When MnCo₂NiB₂ (Cm) is calculated with PBEsol, the volume is 8.5 Å³/atom.